Simulation summary

| Compound | System | Theory | Remark | O K-edge absorption onset at a cross section of 0.25 Mb [eV] | Spectral centroid Ec of the oxygen K-edge absorption in the range 528 to 548 eV [eV] | Position of the 1st of 3 absorption peaks at the O K edge [eV] | O K-edge XAS peak position (peak 2 of 3) [eV] | O K-edge XANES peak position (peak 3 of 3) [eV] |
|---|---|---|---|---|---|---|---|---|
| amorphous-phase InGaZnO₄ | O atom (neighbours Zn at 1.95 Å (which has 4 O), Zn at 1.99 Å (5 O), Zn at 2.07 Å (4 O), In at 2.08 Å (5 O)), defect-free quenched configuration #5, spectral broadening 1 eV, measured ZnO peak used as the energy calibration standard | r2SCAN with half a core hole | such values missed their lab check; a learned potential made the glass | 531.65 | 538.84 | 534.6 | 537.8 | 541.9 |